{"formula": "C1 Ge1 Si4", "sg": "#8", "xc": "r2SCAN", "heat of formation [eV atom⁻¹]": 0.19}